First-principles data

r²SCAN+rVV10 gives Ca$_3$Al$_2$Sb$_4$ (Pnnm, #58) a shear modulus of 27.3 GPa, a Young's modulus (Y) of 67.8 GPa, a Poisson coefficient of 0.24, a calculated density of 4.22 g/cm³, a bulk modulus under hydrostatic loading of 42.3 GPa and an A$_U$ of 0.42.
HSE06 predicts that InCrSnCl$_6$ (P312, #149) has a calculated smallest direct gap of 2.15 eV and a bandgap calculated with spin–orbit coupling (SOC) of 2.08 eV.
r²SCAN+rVV10 gives RbNpCl5 (C2/c) an electron DOS effective mass of 15 m0, an effective DOS N$_c$ (T = 300 K) of 1.5e+21 cm^-3, an energy separation to the next conduction band of the same spin of 0.04 eV, an effective mass (holes) of 8.4 m0, a hole density-of-states effective mass of 9.5 m0 and a VB effective density of states at 300 K of 7.4e+20 cm^-3.
r2SCAN gives Mg5Zn6Al (Immm) an average partial charge on magnesium by Bader partitioning of 1.55 e, an average partial charge on zinc by Bader partitioning of -1.39 e and an average partial charge on aluminum by Bader partitioning of 0.63 e.
r2SCAN predicts that CaAuSi (Imm2, #44) has a spectral position of the reflectivity minimum of 460 nm and a reflectance at the dip of 41 %.
r²SCAN+U gives Mn$_3$NbO$_8$ (Cc, #9) an electron effective mass m$_e$* along the b direction of 4.6 m0, an electron effective mass m$_e$* at 6° from a of 11 m0 and an electron effective mass along a direction 6° from the reciprocal axis c* of 41 m0.
r2SCAN gives Tl$_3$BiNp$_2$O$_9$ (P-3m1, #164) a mean atomic volume of 16.3 Å^3/atom.
HSE06 gives K$_4$PuO$_5$ (P-1, #2) a calculated bandgap of 2.34 eV.
r2SCAN predicts that Ti2Nb2Rh (I4/mmm) has a principal component of the electric field gradient at the titanium site of -0.16 ×10²¹ V/m², an asymmetry parameter of the electric field gradient at Ti of 0.00, a Ti quadrupolar coupling constant C$_Q$ (absolute value) of 0.953 MHz, a highest Ti NQR frequency of 0.204 MHz, a principal component of the electric field gradient at the niobium site of 4.22 ×10²¹ V/m² and an asymmetry parameter of the electric field gradient at Nb of 0.00.
r2SCAN predicts that CaZr$_4$Pd$_5$ (P4/mmm, #123) has a 400–700 nm absorption cross section per volume of a sphere in water in the small-particle limit of 27 μm²/μm³ and a 700–1350 nm absorption cross section per volume of a sphere in water in the small-particle limit of 5.3 μm²/μm³.
r2SCAN gives Zr$_4$RuPd (Cmmm, #65) an imaginary dielectric function ε$_2$ (interband only) at 0.5 eV of 82, an imaginary dielectric function ε$_2$ (interband only) at 0.75 eV of 60, an imaginary dielectric function ε$_2$ (interband only) at 1 eV of 35, an imaginary dielectric function ε$_2$ (interband only) at 1.25 eV of 29, an imaginary dielectric function ε$_2$ (interband only) at 1.5 eV of 32 and an imaginary dielectric function ε$_2$ (interband only) at 2 eV of 27.
r²SCAN+rVV10 gives C$_6$H$_{16}$N$_2$O$_6$ (P2$_1$, #4) a closest H–O contact distance of 0.97 Å, a closest H–N contact distance of 1.04 Å, a closest C–H contact distance of 1.09 Å and a closest C–O contact distance of 1.25 Å.